Computed values

We ran DFT (LDA) on γ-P3N5 (under 4 GPa) and found that its calculated lowest direct bandgap is 3.214 eV.